We ran MS-PBEl on the point defect V_Hf (q = 0) (next to 3 Se and 3 Te) in a sheet of TiHf2Se4Te2 (supercell size: 27 atoms) and found that its density of states within about 0.4 eV of the Fermi level is 0.193 states/eV per atom.
When the point defect Si_i (q = 0) in Si6C [R3m] (supercell size: 42 atoms) is calculated with DFT-HSE06, the density of states within about 0.4 eV of the Fermi level is 0.071 states/eV per atom.
When Cr substituting for Si in A15 V3Si [Pm-3n] (1 in 8) is calculated with optPBE-vdW, the density of states within about 0.4 eV of the Fermi level is 1.195 states/eV per atom.
We ran DFT-r2SCAN on the point defect Mg_Rh (q = 0) in PtRhMg6 [C2/m] (supercell size: 32 atoms) and found that its density of states within about 0.4 eV of the Fermi level is 0.332 states/eV per atom.
We ran r2SCAN+rVV10+SOC on Al4GaIr [I41/amd] and found that its density of states within about 0.4 eV of the Fermi level is 0.311 states/eV per atom.
We ran DFT-PBEsol on HfSc2N3 [P-3m1] and found that its density of states within about 0.4 eV of the Fermi level is 0.174 states/eV per atom.
When ordered In0.5Al0.5As [Amm2] is calculated with DFT-PBEsol, the density of states within about 0.4 eV of the Fermi level is 0.332 states/eV per atom.
We ran DFT-r2SCAN on the point defect C_i (q = 0) in Pt8Mn [I4/mmm] (supercell size: 27 atoms) and found that its density of states within about 0.4 eV of the Fermi level is 0.874 states/eV per atom, its spin polarisation near the Fermi level is 7.43 %, its net spin moment of the cell is 16.65 μB and its largest spin moment on one atom is 4.098 μB.
We ran r2SCAN-L on CuIr4La2P3 [P-4m2] and found that its density of states within about 0.4 eV of the Fermi level is 0.429 states/eV per atom.
We ran AM05 on V2Ti3ZrSi6 [Pm] and found that its density of states within about 0.4 eV of the Fermi level is 0.662 states/eV per atom.
We ran DFT (LDA) on Al substituting for Ge (site 2 of 5) in Sn6Ge5Si [P3m1] (1 in 15) and found that its density of states within about 0.4 eV of the Fermi level is 0.128 states/eV per atom.
We ran DFT (LDA) on Al3RuNb2 [P63/mmc] (remark: doubtful: the average over energy may be far from the value at the Fermi level itself, and can even change the other way) and found that its density of states within about 0.4 eV of the Fermi level is 0.645 states/eV per atom.
When the point defect Sb_Sn in Sn3NiPd2Sc3 [P31m] (1/9 substitution) is calculated with DFT-PBEsol, the density of states within about 0.4 eV of the Fermi level is 0.418 states/eV per atom.
We ran WC on the point defect Zr_Y in In8AuY2 [Cmmm] (1/6 substitution) and found that its density of states within about 0.4 eV of the Fermi level is 0.442 states/eV per atom.
We ran DFT-PBEsol on MoW2Ta [Fm-3m] and found that its density of states within about 0.4 eV of the Fermi level is 0.446 states/eV per atom.
We ran DFT-HSE06 on the point defect Ge_As in Ti4N2AsSb [P-6m2] (1/4 substitution) and found that its density of states within about 0.4 eV of the Fermi level is 0.366 states/eV per atom.
When In substituting for Nb in 2H-NbS2 [P63/mmc] (1 in 8) is calculated with rVV10, the density of states within about 0.4 eV of the Fermi level is 0.636 states/eV per atom.
We ran HISS on AlMg6O8 [Fm-3m] and found that its density of states within about 0.4 eV of the Fermi level is 0.450 states/eV per atom.
When the point defect V_P (q = 0) (site 2 of 2) in ordered Sr4As0.5P2.5 [I-4] (supercell size: 28 atoms) is calculated with DFT-PBEsol, the density of states within about 0.4 eV of the Fermi level is 0.494 states/eV per atom.
We ran HISS on the point defect Si_i (q = 0) in Y4SiSbTe2 [P2/m] (supercell size: 32 atoms) and found that its density of states within about 0.4 eV of the Fermi level is 0.262 states/eV per atom.
We ran r2SCAN+D3(BJ) on PdRuV6 [Pm-3] and found that its density of states within about 0.4 eV of the Fermi level is 0.871 states/eV per atom.
We ran r2SCAN+SOC on the point defect V_Rh (q = 0) (site 1 of 2) in Rh6WMg [P4/mmm] (supercell size: 32 atoms) and found that its density of states within about 0.4 eV of the Fermi level is 0.837 states/eV per atom.
When the point defect Br_S in Y4SeS2 [R-3m] (1/8 substitution) is calculated with DFT-PBEsol, the density of states within about 0.4 eV of the Fermi level is 0.597 states/eV per atom.
We ran TM on the point defect Cd_Ag in AgIrMo5Ti [Pmm2] (1/4 substitution) and found that its density of states within about 0.4 eV of the Fermi level is 0.989 states/eV per atom.
When the point defect Sb_Si (6-fold site) in TaTiSi [P31m] (1/9 substitution) is calculated with DFT (LDA) (remark: doubtful: the average over energy may be far from the value at the Fermi level itself, and can even change the other way), the density of states within about 0.4 eV of the Fermi level is 0.795 states/eV per atom.
We ran DFT-r2SCAN on the point defect Mn_Ni (q = 0) in Heusler Ni2MnSb (supercell size: 32 atoms) and found that its density of states within about 0.4 eV of the Fermi level is 0.500 states/eV per atom, its spin polarisation near the Fermi level is -15.29 %, its net spin moment of the cell is 35.59 μB and its largest spin moment on one atom is 3.852 μB.
We ran DFT-HSE06 on ordered Zr0.5Ti0.5N [P4mm] and found that its density of states within about 0.4 eV of the Fermi level is 0.323 states/eV per atom.
When Sn4TaTi [I4/mcm] is calculated with DFT (LDA), the density of states within about 0.4 eV of the Fermi level is 0.683 states/eV per atom.
When the point defect Ga_Si in Fe2La2GeSi [P4mm] (1/4 substitution) is calculated with DFT-PBEsol, the density of states within about 0.4 eV of the Fermi level is 0.959 states/eV per atom.
When the point defect In_i (q = 0) in InZnBa [C2/m] (supercell size: 24 atoms) is calculated with optB88-vdW, the density of states within about 0.4 eV of the Fermi level is 0.552 states/eV per atom.
When V6SiC3 [P21/m] is calculated with DFT-r2SCAN, the density of states within about 0.4 eV of the Fermi level is 0.579 states/eV per atom.
We ran r2SCAN+rVV10 on Au7ZnIn2Sb2 [Fmmm] and found that its density of states within about 0.4 eV of the Fermi level is 0.335 states/eV per atom.